GeSiSO3 (space group P1, no. 1)
functional: PBEsol
remark: doubtful
hole effective mass m_h* harmonically averaged over directions: 3.087 m₀

barium strontium zirconium oxide (BaSrZr2O6) (space group Cmmm, no. 65)
functional: r2SCAN
hole effective mass m_h* harmonically averaged over directions: 1.268 m₀